Computed values

| Crystal | Space group | Method | ΔHf [eV per atom] |
|---|---|---|---|
| In₂SbSe₂ | P-3m1 | r²SCAN+rVV10 | -0.51 |
| cubic double perovskite AlSr₂SbO₆ | - | r²SCAN+rVV10 | -2.87 |